First-principles data

Q: What does HSE06 on r²SCAN geometries give for the nearest metal to an H on metal at an O vacancy holding one H (charge +1) in a-InZnO (In:Zn = 1:5) (remark: such values missed their lab check; a learned potential made the glass; some sites include a lasting rearrangement of the glass)?
A: The average magnitude of C_Q(⁶⁷Zn) over 18 such Zn sites is 16.6 MHz, the lowest absolute value of C_Q(⁶⁷Zn) across 18 Zn-occupied sites is 7.6 MHz, the greatest magnitude of C_Q = e²qQ/h for ⁶⁷Zn among 18 sites where the species is Zn is 27.1 MHz and the 1σ variation over 18 Zn sites in the unsigned ⁶⁷Zn NMR quadrupolar coupling C_Q is 5.2 MHz.